Computed values

Q: What does HSE06-D3//r2SCAN+rVV10 give for pyrrole adsorbed on amorphous Al2O3 with 7.2 OH per nm² (associative (non-dissociative) adsorption at 0.90 nm⁻²) (remark: not checked against measurements; one small patch, and a learned potential made the glass; the surface is metastable, as it has a lower form; a bond of the surface opens)?
A: The ΔE_ads (negative means binding) is -1.08 eV.

Task: estimate the RPA@PBEsol//r2SCAN+rVV10 result for HfCl₄/Si(110):H, with each top-layer Si bonded to a single H (associative (non-dissociative) adsorption at 0.80 nm⁻²) (remark: not checked against measurements).
Answer: ΔE_ads (negative means binding) -0.31 eV

Q: What does RPBE-D3//r2SCAN+rVV10 give for atomic O adsorbed on fluorinated hexagonal La2O3(0001), with 15.0 F per nm² (at an adsorbate coverage of 0.83 per square nanometre) (remark: not checked against measurements; the clean slab may have lower forms; one of several forms of this termination; the surface is metastable, as it has a lower form; a bond of the surface opens)?
A: The ΔE_ads (negative means binding) is -2.74 eV and the adsorption energy referenced to half a gas-phase O₂ molecule is 0.15 eV.

Task: estimate the rev-vdW-DF2 result for HBr/Ta(110), clean surface (associative (non-dissociative) adsorption at 0.81 nm⁻²) (remark: the same calculation in r2SCAN+rVV10 missed its lab check; at best metastable, as a reacted form is lower in r2SCAN+rVV10).
Answer: ΔE_ads (negative means binding) -0.35 eV